Computed values

- (2×1) Si(100) with H on every dimer atom, one each, etch step (*Si)2(*SiH)SiH + HF(g) → (*Si)2(*SiH)SiF + H2(g) (HF replacing H), 1.18 nm² cell: RPBE//r²SCAN+rVV10 (remark: not checked against measurements) adsorption energy before reaction (negative if bound) 0.04 eV, reaction energy (from the separated reactants to the separated products) -0.85 eV, reaction energy (from the separated reactants to the adsorbed products, before desorption) -0.83 eV, desorption energy of the gaseous product -0.03 eV
- α-cristobalite SiO2(101) with 4.9 single silanols per nm², etch step (*NH)(*O)2SiF + H(g) → (*O)2SiHF + *NH• (H• breaking the Si-N back bond, from the Si side; NH in place of one of the site's O neighbours), 1.63 nm² cell: HSE06-D3(BJ)//r²SCAN+rVV10 (remark: not checked against measurements) adsorption energy before reaction (negative if bound) -0.04 eV